HSE06 run on rutile TiO2 (P42/mnm, #136), vacancy on the O sublattice complexed with Ga substituting for Ti, charge +2, spin 1/2, about C1 symmetry, nucleus: O with 3 Ti at 1.90 to 2.01 Å, 2.77 Å from the atom with the most spin, mean of 2 alike finished: ¹⁷O principal hyperfine coupling constant (smallest in magnitude) = -1.30 MHz, principal component of A(¹⁷O) with the second-largest magnitude = -1.54 MHz, ¹⁷O principal hyperfine coupling constant (largest in magnitude) = -13.3 MHz, A_iso^core(¹⁷O) = 3.15 MHz